Simulation summary

| compound | symmetry | case | theory | remark | E_surf [J/m^2] |
|---|---|---|---|---|---|
| TiGeSi | Cmcm | (111) surface | r2SCAN meta-GGA | - | 1.31 |
| Co3SbTe2 (311) | Cmcm | - | r2SCAN meta-GGA | - | 0.56 |
| galena (PbS) | Fm-3m | (110) surface | r²SCAN+rVV10 | - | 0.47 |
| RaNbO3 | P63/mmc | (11-20) surface | r²SCAN+rVV10 | - | 1.47 |
| Ba4NbBi4 | P42/nmc | (110) surface | r²SCAN+rVV10 | - | 0.37 |
| LaAg35 (110) | P4/mmm | - | r2SCAN meta-GGA | - | 0.93 |
| Be4TeSe3 | P3m1 | (11-20) surface | r²SCAN+rVV10 | - | 0.52 |
| MgNi2O3 (103) | Immm | - | r²SCAN+U | - | 1.12 |
| AgCuZnGeSe4 (110) | I-4 | - | r2SCAN meta-GGA | - | 0.52 |
| CdSn27O42 (0001) | R3 | - | r²SCAN+rVV10 | - | 0.13 |
| RbCdBr3 (110) | Pnma | - | r2SCAN meta-GGA | perhaps lowered by a distortion | 0.20 |
| La6NiW2O13Cl5 | P-1 | (1-10) surface | r²SCAN+rVV10 | - | 0.78 |
| Pd2GaSi (210) | P21 | - | r2SCAN meta-GGA | - | 0.96 |
| Y4Ir3TaO14 (10-11) | R-3m | - | r2SCAN meta-GGA | - | 1.49 |
| Au2Al3O6 (0001) | P-62m | - | r2SCAN meta-GGA | - | 0.92 |
| CuBe2AlO4 (10-13) | P-3m1 | - | r²SCAN+U | - | 1.62 |